formula & case & theory & remark & quadrupole coupling C_Q of ⁶⁷Zn [MHz] & field-gradient asymmetry η \\
\hline
low-density a-InGaZnO$_4$ (ρ = 5.24 g/cm³) & Zn atom (bonded to 4 O at 1.91 to 2.18 Å), pristine, quenched model 3 & r2SCAN & such values missed their lab check; a learned potential made the glass & 27.3 & 0.83 \\